DFT results

At the optB88-vdW//rev-vdW-DF2 level, the reaction (CH3)3CNH2* → CH3C(CH2)(CH3)NH2* + H* on Ru(0001) precovered with 7.9 NH per nm² (1.02 nm² cell) (remark: the same calculation in rev-vdW-DF2 missed its lab check on clean surfaces' barriers; any barrier to entering the layer is left out) shows an E_TS relative to the gas-phase reactant of 0.09 eV.